{"compound": "a-HfO₂ slab with 6.7 surface OH per nm²", "system": "reaction Hf(NMe2)4 → HfC8H24N4(H)* (in which the surface's O-H bond parts, with what it took from the surface in brackets; Hf(NMe2)4 = tetrakis(dimethylamido)hafnium) at a full inhibitor layer of methanethiol (bound by MeSH + OH* → CH3S* + H2O; 3.3 per nm²), less one molecule per cell,, 1.19 nm² cell", "method": "HSE06-D3(BJ)//r2SCAN+rVV10", "remark": "not checked against measurements; one patch of a glass that a learned potential made", "reaction energy from the separated reactants to the adsorbed products [eV]": -2.02}